formula, space group, theory, remark, density of states within about 0.2 eV of the Fermi level [states/eV per atom], mean Fermi velocity [10⁵ m/s]
AgAuSn, "I4mm, #107", OFR2, "doubtful: the k-mesh, or the interpolation on it, may be too coarse", 0.314, 9.734